First-principles data

Crystal	System	Functional	Remark	Result
bare Cu2O(111)	ordered monolayer of the thiol C12H10S (R-SH → RS* + H*, R = biphenyl-4-yl, H* on a surface anion)	optB88-vdW on rev-vdW-DF2 geometries	this kind of calculation missed its lab check; a non-stoichiometric surface may be more stable; at one density or more, the molecules pull a cation off the surface, and may etch it; at one density or more, includes a rearrangement of the surface	packing density with the lowest energy per molecule (out of 3.23 and 4.84) 3.23 molecules/nm²
bare rutile TiO2(110)	ordered monolayer of the phosphonic acid C12H27O3P (R-PO(OH)2 → RPO3H* + H*, R = dodecyl, H* on a surface anion)	BEEF-vdW on rev-vdW-DF2 geometries	this kind of calculation missed its lab check; sensitive to the slab's thickness; at one density or more, not every molecule is bonded to the surface; at one density or more, protons moved, so the layer isn't quite the equation's product	packing density with the lowest energy per molecule (out of 2.61, 3.49 and 5.23) 2.61 molecules/nm²
bare α-Al2O3(0001)	ordered monolayer of the alcohol C10H5F17O (R-OH → RO* + H*, R = 1H,1H,2H,2H-perfluorodecyl, H* on a surface anion)	BEEF-vdW on rev-vdW-DF2 geometries	this kind of calculation missed its lab check; at one density or more, a surface atom has sunk, which raises the work function, and another form may be as low	packing density with the lowest energy per molecule (out of 2.04, 2.56 and 3.41) 2.04 molecules/nm²
pristine (110) facet of W	ordered monolayer of the carboxylic acid C9H18O2 (R-COOH → RCOO* + ½ H2, R = octyl)	rev-vdW-DF2	this kind of calculation missed its lab check; at one density or more, a carboxylate has bent over, and binds through its carbon too	packing density with the lowest energy per molecule (out of 3.54, 4.04 and 4.72) 3.54 molecules/nm²
clean monoclinic HfO₂(001)	ordered monolayer of the amine C8H19N (R-NH2 → RNH2*, R = octyl)	BEEF-vdW on rev-vdW-DF2 geometries	this kind of calculation missed its lab check; at one density or more, includes a rearrangement of the surface	packing density with the lowest energy per molecule (out of 2.53 and 3.79) 2.53 molecules/nm²
clean monoclinic WO₃(001)	ordered monolayer of the thiol C8H18S (R-SH → RS* + H*, R = octyl, H* on a surface anion)	r2SCAN+rVV10 on rev-vdW-DF2 geometries	this kind of calculation missed its lab check; at one density or more, protons moved, so the layer isn't quite the equation's product	packing density with the lowest energy per molecule (out of 1.84 and 3.69) 3.69 molecules/nm²
pristine (0001) facet of Co	ordered monolayer of the amine C6H7N (R-NH2 → RNH2*, R = phenyl)	BEEF-vdW on rev-vdW-DF2 geometries	this kind of calculation missed its lab check	packing density with the lowest energy per molecule (out of 3.17, 3.81 and 4.76) 3.17 molecules/nm²
bare Ni(111)	ordered monolayer of the thiol C2H6S (R-SH → RS* + ½ H2, R = ethyl)	optB88-vdW on rev-vdW-DF2 geometries	this kind of calculation missed its lab check	packing density with the lowest energy per molecule (out of 3.85, 4.81 and 5.5) 5.50 molecules/nm²
pristine (111) facet of Au	ordered monolayer of the carboxylic acid C19H38O2 (R-COOH → RCOO* + ½ H2, R = octadecyl)	optB88-vdW on rev-vdW-DF2 geometries	this kind of calculation missed its lab check; without the herringbone reconstruction	packing density with the lowest energy per molecule (out of 3.92, 4.58 and 5.49) 5.49 molecules/nm²
pristine (111) facet of Ir	ordered monolayer of the thiol C12H26S (R-SH → RS* + ½ H2, R = dodecyl)	r2SCAN+rVV10 on rev-vdW-DF2 geometries	this kind of calculation missed its lab check	packing density with the lowest energy per molecule (out of 3.93, 4.49 and 5.24) 3.93 molecules/nm²
pristine (110) facet of Mo	ordered monolayer of the thiol C18H38S (R-SH → RS* + ½ H2, R = octadecyl)	rev-vdW-DF2	this kind of calculation missed its lab check	packing density with the lowest energy per molecule (out of 3.58, 4.09 and 4.77) 3.58 molecules/nm²
pristine (111) facet of Cu	ordered monolayer of the carboxylic acid C12H24O2 (R-COOH → RCOO* + ½ H2, R = undecyl)	BEEF-vdW on rev-vdW-DF2 geometries	this kind of calculation missed its lab check	packing density with the lowest energy per molecule (out of 3.64, 4.55 and 5.21) 3.64 molecules/nm²
pristine (0001) facet of Ru	ordered monolayer of the phosphonic acid C12H27O3P (R-PO(OH)2 → RPO3* + H2, R = dodecyl)	optB88-vdW on rev-vdW-DF2 geometries	this kind of calculation missed its lab check	packing density with the lowest energy per molecule (out of 3.17, 3.97 and 4.54) 4.54 molecules/nm²
α-quartz SiO₂(0001) surface with a geminal silanol density of 9.7 nm⁻²	ordered monolayer of the silanetriol C8H20O3Si (O-H* + R-Si(OH)3 → O-Si(OH)2R* + H2O, R = octyl)	r2SCAN+rVV10 on rev-vdW-DF2 geometries	this kind of calculation missed its lab check; the silanes aren't cross-linked	packing density with the lowest energy per molecule (out of 3.25 and 4.87) 4.87 molecules/nm²
bare TiN(100)	ordered monolayer of the phosphonic acid C12H27O3P (R-PO(OH)2 → RPO3H* + ½ H2, R = dodecyl)	optB88-vdW on rev-vdW-DF2 geometries	this kind of calculation missed its lab check	packing density with the lowest energy per molecule (out of 3.2, 3.74 and 4.48) 4.48 molecules/nm²
bare rutile SnO2(110)	ordered monolayer of the thiol C8H18S (R-SH → RS* + H*, R = octyl, H* on a surface anion)	rev-vdW-DF2	this kind of calculation missed its lab check; sensitive to the slab's thickness; at one density or more, the slab's gap closes, so charge may pass between its sides	packing density with the lowest energy per molecule (out of 2.33, 3.11 and 4.66) 2.33 molecules/nm²